First-principles data

Compound, Case, Functional, Remark, Binding energy offset of the tantalum 4f7/2 photoemission peak from the substrate's own peak [eV]
"bare cubic TaN(100), distorted", "surface Ta atom (bonded to 5 N, and to Cl of the adsorbate; 0.5 Å below the adsorbate-free surface's top heavy atom) beside reacted HCl (split into Cl (on Ta) and H (on Ta)), coverage 0.65 per nm²", RPBE ΔSCF on r2SCAN+rVV10 geometries, "its lab check passed, but had no case like this; the thin slab distorts; the surface is metastable, as it has a lower form; the slab is probably too thin, so it may be 0.4 eV off; other products may be lower", 0.04